DFT results

[r2SCAN+rVV10] Pb2HfSnO6 in R3, neutral Pb vacancy (site 1 of 2), 30-atom cell, from the pure elements (remark: doubtful: it includes the strain energy of another functional's geometry): formation energy = 4.8 eV
[LDA] indium gallium aluminum phosphide InGaAl₄P₆ in P3m1, #156, neutral vacant P site (site 4 of 6), 48-atom supercell (remark: doubtful: the moment doesn't fit the electron count, so bands are partly filled on this k-mesh): total spin moment per cell = 0.561 μ_B, highest spin magnetic moment among all atomic sites = 0.119 μ_B
[r2SCAN] lanthanum gold aluminum silicide La₃AuAl₃Si₂ in P6̄2m, #189, (101̄0) face, 18.7 Å slab: mean nearest-neighbour distance = 2.819 Å, height difference between the highest and lowest nuclei in the film = 17.97 Å, separation of the closest pair of atoms = 2.541 Å
[PBEsol] Pb₄STe₂Se in C2/m, #12: mixing energy relative to Pb₄SSe₃ and Pb₄STe₃ in the R3̄m structure = 2.649 meV/atom
[r2SCAN+D4] vacancy-ordered double perovskite Rb2TeI6 in P4/mnc, neutral Rb vacancy, 36-atom cell, from the pure elements (remark: doubtful: it includes the strain energy of another functional's geometry): formation energy = 4.5 eV
[PBEsol] Nd-Fe-Al compound NdFe₄Al₈ in I4/mmm, #139, neutral vacant Al site (14-fold site), 26-atom supercell: mean outward displacement of first-shell atoms from the defect site = -0.010 Å, maximum host-atom displacement Δr_max = 0.209 Å
[r2SCAN] Mg₂Y₂Pd₈Sn₃Pb in Cm, #8: formation enthalpy = -0.7 eV atom⁻¹
[HSE06] LiPF₆ in Fm3̄m, #225: volume per atom = 12 A^3/atom
[BLYP] vanadium gallium boride V₅GaB₂ in I4/mcm, #140: N(E) within ~0.4 eV of E_F = 0.644 states/eV per atom
[HSE06] silver copper iodide Ag₃CuI₄ in I4̄2m, #121, neutral vacant Ag site (site 2 of 2), 32-atom supercell: calculated largest spacing between adjacent energy levels near the Fermi level = 2.537 eV, calculated highest occupied to lowest unoccupied eigenvalue gap = 0.000 eV
[r2SCAN] Sc-Rh-Cu compound Sc₃Rh₄Cu in R3̄m, #166: N(E) within ~0.4 eV of E_F = 0.402 states/eV per atom
[PET-OMAD-S (machine-learned potential)] Pd3CuAu4 in Cmmm: B_0 = 172 GPa